Formula; System; Theory; Remark; BE(Hf 4f7/2) relative to E_vac of the surface prior to adsorption (single-line experimental calibration) [eV]
bare monoclinic HfO2(001); "surface Hf atom (bonded to 4 O, and to 2 F of the adsorbate; 0.8 Å below the adsorbate-free surface's top heavy atom) beside reacted BF3 (split into BF2 (on Hf and O) and F (on Hf)), coverage 0.95 per nm²"; PBEsol ΔSCF on r2SCAN+rVV10 geometries; "its lab check passed, but had no case like this; the surface is metastable, as it has a lower form; its calibration, in a metal, may not carry over; other products may be lower; less sure for a transition metal in a compound"; 22.04